ordered Cd0.25Zn0.75Se0.5Te0.5 (Cm) / HISS / calculated Eg (direct) 1.847 eV / reciprocal of the direction-averaged inverse hole effective mass 0.296 m_e
ordered HfS1.75Se0.25 (Cm) / HSE06+D3(BJ) / calculated Eg (direct) 1.778 eV / reciprocal of the direction-averaged inverse hole effective mass 0.751 m_e
wurtzite lithium bromide (P63mc) / HSE06 / calculated Eg (direct) 6.038 eV [experimental value: LiBr (NaCl structure, Fm-3m): band gap = 7.6 eV]
Rb2CdF2Cl2, film with its surfaces parallel to the (100) planes, roughly 9 angstroms thick, using the ordered phase's crystallographic axes / HSE06 / calculated Eg (direct) 5.423 eV
CaHSBr (P63mc), (11-20) face, 6.5 Å slab / r2SCAN+SOC / calculated Eg (direct) 4.470 eV
SrSn2Se3 (Pmc21), (010) face, 11.0 Å slab / PBEsol / calculated Eg (direct) 0.869 eV
Li2TlCl3, film with its surfaces parallel to the (010) planes, about 8 Å thick, orientation given in the ordered crystal's axes, with rubidium in place of the outermost thallium / TASK (remark: doubtful) / calculated Eg (direct) 6.339 eV
monoclinic Ba2BiSbO6, (010) face, 9.0 Å slab / HSE06 / calculated Eg (direct) 1.706 eV